Calculated properties

| Compound | System | Functional | Remark | EB(N 1s) (adsorbate-free surface E_vac = 0, calibrated to one experimental line) [eV] | N 1s chemical shift referenced to the substrate's own N 1s line [eV] |
|---|---|---|---|---|---|
| bare β-Si3N4(0001) | N atom (in C6H14NSi; bonded to 2 C and Si) of reacted SiH3(NiPr2) (split into C6H14NSi (on N and Si), H (on Si) and 2 × H (on N)), coverage 0.67 per nm² | PBEsol ΔSCF on r²SCAN+rVV10 geometries | its lab check passed, but had no case like this; the surface is metastable, as it has a lower form; other products may be lower | 403.61 | 0.80 |